Within PBE+D3(BJ), a neutral vacant In site in indium aluminum arsenide In2AlAs3 (space group I-4m2) (supercell size: 30 atoms) is found to have a total spin magnetic moment of the cell of 1.026 Bohr magnetons and a largest local spin magnetic moment μ_spin of 0.168 Bohr magnetons. Within WC, S substituting for P (site 1 of 3) in GaAl5P3As3 (space group P3m1) (1 in 9) (remark: doubtful) is found to have a total spin magnetic moment of the cell of 0.060 Bohr magnetons and a largest local spin magnetic moment μ_spin of 0.002 Bohr magnetons.